With PET-OMAD-S (machine-learned potential), we obtain for InGaN2 [P3m1] (+1.5% biaxial strain in the (0001) plane) a lowest zone-centre optic mode frequency (negative when imaginary) of 102.6 cm⁻¹.
Calculations on BaSrYTaO6 [F-43m] with SevenNet-l3i5 (machine-learned potential) yield a lowest zone-centre optic mode frequency (negative when imaginary) of -144.6 cm⁻¹.
With r2SCAN, we obtain for MgBi [P-6m2] (remark: doubtful: it relaxed to a cell whose proportions differ from the given one's by over 8%) a lowest zone-centre optic mode frequency (negative when imaginary) of 131.2 cm⁻¹.
Calculations on PtPdNi4 [R-3m] with PET-OMat-S (machine-learned potential) yield a lowest zone-centre optic mode frequency (negative when imaginary) of -84.33 cm⁻¹.
Calculations on Hg5Se2Te3 [I-4m2] with PBE yield a lowest zone-centre optic mode frequency (negative when imaginary) of 14.95 cm⁻¹.
With PET-OMat-S (machine-learned potential), we obtain for LaH2 [Fm-3m] (on the lattice of LuH2) a lowest zone-centre optic mode frequency (negative when imaginary) of 1194 cm⁻¹.
Calculations on TaWMoN3 [R3] (+0.75% biaxial strain in the (0001) plane) with PET-MAD-S 1.6 (machine-learned potential) yield a lowest zone-centre optic mode frequency (negative when imaginary) of 153.1 cm⁻¹.
With MACE-MPA-0 (machine-learned potential), we obtain for ThAl2C [R-3m] a lowest zone-centre optic mode frequency (negative when imaginary) of -214.3 cm⁻¹.